Simulation summary

We ran optB86b-vdW on r2SCAN geometries on interstitial iron (Fe(i)) diffusion in titanium [P63/mmc] (remark: not checked against measurements) and found that its solution energy at the highest saddle point, relative to bulk Fe is 1.10 eV. We ran optB86b-vdW on r2SCAN geometries on interstitial titanium (Ti(i)) diffusion in tantalum nitride [P-62m] (remark: not checked against measurements; may not be converged with the cell's size) and found that its solution energy at the highest saddle point, relative to bulk Ti is 9.02 eV.